First-principles data

## CoNiSi4 in P4/nmm
PBE results
mean density of states in a window of roughly ±0.4 eV centred on EF: 0.205 states/eV per atom

## TiSe2 (titanium diselenide), Bi on the Ti site (BiTi) in a sheet, 8.33% Bi
PBEsol results
mean density of states in a window of roughly ±0.4 eV centred on EF: 0.259 states/eV per atom